formula	space group	system	method	result
Tc2P3	C2/m	-	r2SCAN meta-GGA	shear modulus of elasticity 141 GPa; Young's modulus 342 GPa
Al2 Co1 Zr6	P$\bar{6}$2m, No. 189	compare: mixture	PBEsol against the same mixture relaxed again	PBEsol energy relative to the mixture of competing phases -15 meV/atom
Be3 O4 Sr1	P$\bar{6}$2c, No. 190	-	r2SCAN+rVV10	density 3.67 g/cm³; energy above the lowest-energy combination of other phases -6 meV/atom; cohesion energy 6.14 eV per atom
MnP-type PdGe	Pnma	rich: Ge	r2SCAN meta-GGA	surface energy of the easiest face's energetically favored termination at the upper limit of the Ge chemical potential 0.96 J/m^2